When a silver atom occupying a zinc lattice site complexed with a tin atom occupying a zinc lattice site in wurtzite ZnO [No. 186] (charge +1, atom: O with 2 Zn at 1.94 Å, 1 Sn at 2.11 Å and 1 Ag at 2.28 Å, 2.1 Å from the defect) is calculated with HSE06 ΔSCF on r2SCAN geometries (remark: such values missed their lab check), the O 1s BE shift vs. pristine crystal is 0.26 eV. When a hydroxyl's O at an O vacancy holding two H (charge +2) in a-In–Ga–Zn–O with cation ratio In:Ga:Zn = 1:1:2 is calculated with LAK ΔSCF on r2SCAN geometries (remark: a learned potential made the glass; without the cell's charged background, about 0.2 eV higher per unit of positive charge; some sites include a lasting rearrangement of the glass), the mean shift in O 1s core-electron binding energy (ΔCEBE) across 8 sites, measured from the oxygen average in the defect-free film is 1.80 eV, the E_b(O 1s, lowest of 8 sites) − E_b(O 1s, defect-free film mean) is 1.30 eV and the O 1s core-level binding energy shift relative to the O average in the defect-free film (maximum over 8 sites) is 2.14 eV. When an O atom (neighbours Zn at 1.96 Å (which has 4 O), Zn at 1.98 Å (4 O), Zn at 2.03 Å (4 O), In at 2.20 Å (5 O); 2.44 Å from the defect) at an O vacancy (charge 0; the missing O was bonded to 2 In and 2 Zn; nearest metals In at 1.6 Å, In at 1.9 Å, Zn at 2.3 Å, Zn at 2.7 Å and Zn at 2.9 Å) in a-In–Ga–Zn–O with cation ratio In:Ga:Zn = 5:1:6 is calculated with LAK ΔSCF on r2SCAN geometries (remark: not checked against measurements; a learned potential made the glass), the O 1s XPS binding energy shift vs. the mean over O atoms in the defect-free film is 0.53 eV. When an O atom (bonded to N of the surface) of reacted O2 (split into O (on N) and O (on Si)) on amorphous Si2N2O with 1.7 NH2, 3.4 OH and 3.4 NH per nm² (coverage 0.85 per nm²) is calculated with HSE06 ΔSCF on r2SCAN+rVV10 geometries (remark: not checked against measurements; one small patch, and a learned potential made the glass; the surface is metastable, as it has a lower form; other products may be lower; less sure, as electrons probably drifted into a level that the hole pulls down), the shift in O 1s core ionisation energy relative to oxygen attached to 2 H in H2O gas is -1.59 eV.